DFT results

ceria (CeO₂), neutral point defect Fᵢ, 24-atom cell, Ce-rich growth conditions; SevenNet-0 (machine-learned potential); E_f -0.5 eV